First-principles data

When SrRu$_2$As$_2$ in I4/mmm, no. 139 (at the r2SCAN equilibrium geometry) is calculated with LAK + Boltzmann transport with a constant mean free path (remark: the same calculation in r2SCAN missed its lab check; the mean Hall coefficient's sign depends on the scattering that is assumed), the apparent carrier concentration from the magnitude of the mean Hall coefficient at 295 K is 4.52 ×10²² cm⁻³ and the μ$_H$(295 K) per nm of mean free path is 0.614 cm²/Vs.
When Li$_7$Sn$_2$ in Cmmm, no. 65 (r2SCAN-relaxed structure, c < a < b) is calculated with PBEsol + Boltzmann transport with a constant mean free path (remark: the same calculation in r2SCAN missed its lab check; so anisotropic that a polycrystal's value can lie far from the mean), the apparent carrier concentration from the magnitude of the mean Hall coefficient at 295 K is 2.47 ×10²² cm⁻³ and the μ$_H$(295 K) per nm of mean free path is 0.568 cm²/Vs.
We ran PBEsol + Boltzmann transport with a constant mean free path on Ba5Pb3 in I4/mcm (r2SCAN structure) (remark: the same calculation in r2SCAN missed its lab check; the structure isn't fully relaxed; so anisotropic that a polycrystal's value can lie far from the mean) and found that its apparent carrier concentration from the magnitude of the mean Hall coefficient at 295 K is 0.283 ×10²² cm⁻³ and its μ$_H$(295 K) per nm of mean free path is 2.12 cm²/Vs.
We ran r²SCAN + Boltzmann transport with a constant mean free path on BaSb2 in P21/m (r2SCAN structure, axes b < a < c) (remark: this method missed its lab check; without dispersion, so weakly bound layers or chains may lie too far apart; its Fermi surface is small, so slight doping could change this greatly) and found that its apparent carrier concentration from the magnitude of the mean Hall coefficient at 295 K is 0.0322 ×10²² cm⁻³ and its μ$_H$(295 K) per nm of mean free path is 6.87 cm²/Vs.
When antiperovskite Y$_3$SnC (at the r2SCAN equilibrium geometry) is calculated with LAK + Boltzmann transport with a constant mean free path (remark: the same calculation in r2SCAN missed its lab check), the apparent carrier concentration from the magnitude of the mean Hall coefficient at 295 K is 1.06 ×10²² cm⁻³ and the μ$_H$(295 K) per nm of mean free path is 2.58 cm²/Vs.
We ran r²SCAN + Boltzmann transport with a constant mean free path on LaNi$_2$Sn$_2$ in P4/nmm, no. 129 (at the r2SCAN equilibrium geometry) (remark: this method missed its lab check) and found that its apparent carrier concentration from the magnitude of the mean Hall coefficient at 295 K is 7.61 ×10²² cm⁻³ and its μ$_H$(295 K) per nm of mean free path is 0.620 cm²/Vs.
When naldrettite (Pd$_2$Sb) (relaxed using the r2SCAN functional, a the shortest axis and b the longest) is calculated with r²SCAN + spin-orbit coupling + Boltzmann transport with a constant mean free path (remark: the same calculation in r2SCAN missed its lab check), the apparent carrier concentration from the magnitude of the mean Hall coefficient at 295 K is 3.50 ×10²² cm⁻³ and the μ$_H$(295 K) per nm of mean free path is 0.629 cm²/Vs.
When Li$_2$AgSn$_2$ in I4$_1$/amd, no. 141 (at the r2SCAN equilibrium geometry) is calculated with LAK + Boltzmann transport with a constant mean free path (remark: the same calculation in r2SCAN missed its lab check), the apparent carrier concentration from the magnitude of the mean Hall coefficient at 295 K is 0.843 ×10²² cm⁻³ and the μ$_H$(295 K) per nm of mean free path is 3.33 cm²/Vs.
We ran PBEsol + Boltzmann transport with a constant mean free path on La$_3$ZrSb$_5$ in P6$_3$/mcm, no. 193 (at the r2SCAN equilibrium geometry) (remark: the same calculation in r2SCAN missed its lab check; without dispersion, so weakly bound layers or chains may lie too far apart; may not be converged; so anisotropic that a polycrystal's value can lie far from the mean) and found that its apparent carrier concentration from the magnitude of the mean Hall coefficient at 295 K is 1.31 ×10²² cm⁻³ and its μ$_H$(295 K) per nm of mean free path is 1.38 cm²/Vs.
When NiAs-type PtSb in P63/mmc (r2SCAN structure) is calculated with r²SCAN + Boltzmann transport with a constant mean free path (remark: this method missed its lab check), the apparent carrier concentration from the magnitude of the mean Hall coefficient at 295 K is 4.14 ×10²² cm⁻³ and the μ$_H$(295 K) per nm of mean free path is 1.39 cm²/Vs.
We ran HSE06 + Boltzmann transport with a constant mean free path on Rh$_3$Pb$_2$Se$_2$ in R$\bar{3}$m, no. 166 (at the r2SCAN equilibrium geometry) (remark: the same calculation in r2SCAN missed its lab check; the mean Hall coefficient's sign depends on the scattering that is assumed) and found that its apparent carrier concentration from the magnitude of the mean Hall coefficient at 295 K is 1.37 ×10²² cm⁻³ and its μ$_H$(295 K) per nm of mean free path is 1.50 cm²/Vs.
When La$_2$BiN in P4/nmm, no. 129 (at the r2SCAN equilibrium geometry) is calculated with r²SCAN + Boltzmann transport with a constant mean free path (remark: this method missed its lab check; without dispersion, so weakly bound layers or chains may lie too far apart; its Fermi surface is small, so slight doping could change this greatly; it has a gap, or nearly one, in some functional, so may be no metal; the bands' parts of the mean Hall coefficient nearly cancel, so unequal scattering could change even its sign), the apparent carrier concentration from the magnitude of the mean Hall coefficient at 295 K is 0.0568 ×10²² cm⁻³ and the μ$_H$(295 K) per nm of mean free path is 2.61 cm²/Vs.
When BaPt$_5$ in P6/mmm, no. 191 (at the r2SCAN equilibrium geometry) is calculated with HSE06 + Boltzmann transport with a constant mean free path (remark: the same calculation in r2SCAN missed its lab check; the mean Hall coefficient's sign depends on the scattering that is assumed; may not be converged), the apparent carrier concentration from the magnitude of the mean Hall coefficient at 295 K is 23.3 ×10²² cm⁻³ and the μ$_H$(295 K) per nm of mean free path is 0.191 cm²/Vs.
When LuPt$_2$Si in Pnma, no. 62 (r2SCAN-relaxed structure, c < b < a) is calculated with r²SCAN + Boltzmann transport with a constant mean free path (remark: this method missed its lab check), the apparent carrier concentration from the magnitude of the mean Hall coefficient at 295 K is 1.72 ×10²² cm⁻³ and the μ$_H$(295 K) per nm of mean free path is 1.63 cm²/Vs.
We ran r²SCAN + Boltzmann transport with a constant mean free path on Lu$_5$Pt$_3$ in P6$_3$/mcm, no. 193 (at the r2SCAN equilibrium geometry) (remark: this method missed its lab check; the bands' parts of the mean Hall coefficient nearly cancel, so unequal scattering could change even its sign) and found that its apparent carrier concentration from the magnitude of the mean Hall coefficient at 295 K is 20.0 ×10²² cm⁻³ and its μ$_H$(295 K) per nm of mean free path is 0.169 cm²/Vs.
When ZrIrSn in P$\bar{6}$2m, no. 189 (at the r2SCAN equilibrium geometry) is calculated with HSE06 + Boltzmann transport with a constant mean free path (remark: the same calculation in r2SCAN missed its lab check; so anisotropic that a polycrystal's value can lie far from the mean; numerically unsure, as it hardly conducts in one direction), the apparent carrier concentration from the magnitude of the mean Hall coefficient at 295 K is 0.0894 ×10²² cm⁻³.
When ZrRuAs in P-62m (r2SCAN structure) is calculated with LAK + Boltzmann transport with a constant mean free path (remark: the same calculation in r2SCAN missed its lab check; so anisotropic that a polycrystal's value can lie far from the mean), the apparent carrier concentration from the magnitude of the mean Hall coefficient at 295 K is 1.07 ×10²² cm⁻³ and the μ$_H$(295 K) per nm of mean free path is 3.60 cm²/Vs.
When Hg$_2$AsF$_6$ in C2/m, no. 12 (relaxed using the r2SCAN functional, a the shortest axis and b the longest) is calculated with PBEsol + Boltzmann transport with a constant mean free path (remark: the same calculation in r2SCAN missed its lab check; without dispersion, so weakly bound layers or chains may lie too far apart; so anisotropic that a polycrystal's value can lie far from the mean; numerically unsure, as it hardly conducts in one direction), the apparent carrier concentration from the magnitude of the mean Hall coefficient at 295 K is 0.225 ×10²² cm⁻³.
When Mg$_3$Co$_2$Ga$_7$ in C2/c, no. 15 (relaxed using the r2SCAN functional, a the shortest axis and b the longest) is calculated with HSE06 + Boltzmann transport with a constant mean free path (remark: the same calculation in r2SCAN missed its lab check; so anisotropic that a polycrystal's value can lie far from the mean), the apparent carrier concentration from the magnitude of the mean Hall coefficient at 295 K is 2.14 ×10²² cm⁻³ and the μ$_H$(295 K) per nm of mean free path is 1.41 cm²/Vs.
When skutterudite LaPt$_4$Ge$_{12}$ (at the r2SCAN equilibrium geometry) is calculated with r²SCAN + Boltzmann transport with a constant mean free path (remark: this method missed its lab check), the apparent carrier concentration from the magnitude of the mean Hall coefficient at 295 K is 2.17 ×10²² cm⁻³ and the μ$_H$(295 K) per nm of mean free path is 1.69 cm²/Vs.
When Mo3NiB3 in Cmcm (r2SCAN structure, axes a < b < c) is calculated with PBEsol + Boltzmann transport with a constant mean free path (remark: the same calculation in r2SCAN missed its lab check), the apparent carrier concentration from the magnitude of the mean Hall coefficient at 295 K is 3.09 ×10²² cm⁻³ and the μ$_H$(295 K) per nm of mean free path is 1.41 cm²/Vs.
When LiPd$_2$Sn in Fm$\bar{3}$m, no. 225 (at the r2SCAN equilibrium geometry) is calculated with PBEsol + Boltzmann transport with a constant mean free path (remark: the same calculation in r2SCAN missed its lab check; the lattice has imaginary phonons at 295 K in one or more functionals), the apparent carrier concentration from the magnitude of the mean Hall coefficient at 295 K is 124 ×10²² cm⁻³ and the μ$_H$(295 K) per nm of mean free path is 0.0609 cm²/Vs.
We ran PBEsol + Boltzmann transport with a constant mean free path on MgAl2Si2 in P-3m1 (r2SCAN structure) (remark: the same calculation in r2SCAN missed its lab check) and found that its apparent carrier concentration from the magnitude of the mean Hall coefficient at 295 K is 0.714 ×10²² cm⁻³ and its μ$_H$(295 K) per nm of mean free path is 2.44 cm²/Vs.
When Ba3Cd2Sb4 in C2/m (r2SCAN structure, axes b < c < a) is calculated with HSE06 + Boltzmann transport with a constant mean free path (remark: the same calculation in r2SCAN missed its lab check; without dispersion, so weakly bound layers or chains may lie too far apart; its Fermi surface is small, so slight doping could change this greatly; this method found a gap on its coarse mesh, which may be false; so anisotropic that a polycrystal's value can lie far from the mean), the apparent carrier concentration from the magnitude of the mean Hall coefficient at 295 K is 0.0264 ×10²² cm⁻³ and the μ$_H$(295 K) per nm of mean free path is 7.30 cm²/Vs.